DFT (LDA) predicts that a neutral Ag vacancy in hcp Ag (P63/mmc) (36-atom cell, from the pure elements) (remark: doubtful: it includes the strain energy of another functional's geometry) has a formation energy of 1.2 eV. In the lab, Ag (Fm-3m) shows a vacancy formation energy of 1.09 eV (single vacancy, bulk and X-ray expansion).
DFT (r2SCAN) gives a neutral interstitial H atom ($\mathrm{H_{i}}$) in ordered AlAs$_{0.5}$Sb$_{0.5}$ (R3m) (28-atom host supercell, chemical potentials taken from the elemental phases) (remark: doubtful) a formation energy of 1.2 eV.
DFT (PBEsol) gives a neutral N vacancy (VN) (next to 3 Si) in Zr$_{3}$Si$_{3}$N$_{8}$ (R3) (28-atom host supercell, chemical potentials taken from the elemental phases) a formation energy of 4.6 eV.
PET-MAD-S 1.6 (machine-learned potential) predicts that a neutral B vacancy ($\mathrm{Vac_{B}}$) (site 1 of 2) in ScVB$_{4}$ (Pmmm) (24-atom host supercell, chemical potentials taken from the elemental phases) has a formation energy of 2.8 eV.
MACE-MPA-0 (machine-learned potential) predicts that a neutral Sb-on-Te antisite defect (SbTe) (site 2 of 6) in a sheet of BiSb$_{3}$Te$_{6}$ (20-atom host supercell, chemical potentials taken from the elemental phases) has a formation energy of 0.6 eV.
DFT (r2SCAN) gives a neutral interstitial Li atom ($\mathrm{Li_{i}}$) in ordered KBr$_{0.5}$Cl$_{0.5}$ (P4/mmm) (32-atom host supercell, chemical potentials taken from the elemental phases) (remark: doubtful) a formation energy of 1.8 eV.
DFT (PBE) predicts that a neutral S-on-W antisite (next to 5 S and 1 Se) in a sheet of W2MoS5Se (27-atom cell, from the pure elements) has a formation energy of 5.7 eV.
PET-OMat-S (machine-learned potential) gives a neutral P vacancy (VP) (site 1 of 5) in InAl$_{6}$P$_{5}$As$_{2}$ (Imm2) (28-atom host supercell, chemical potentials taken from the elemental phases) a formation energy of 3.8 eV.